Calculated properties

PBEsol on HSE06 geometries predicts that the As-Si pair (As_Si–Si_C) in 4H-SiC (4H polytype, charge 0, spin 1/2, on the hexagonal site of C and the quasi-cubic site of Si, about Cs symmetry, nucleus: Si with 4 C at 1.86 to 1.89 Å, 2.81 Å from the atom with the most spin, mean of 2 alike) (remark: this charge is never the stable one; the isotropic part lacks core polarization) has a ²⁹Si isotropic hf coupling (A_xx + A_yy + A_zz)/3 of -15.6 MHz and an axial component b of the ²⁹Si hyperfine tensor (A∥ = a + 2b) of -0.64 MHz.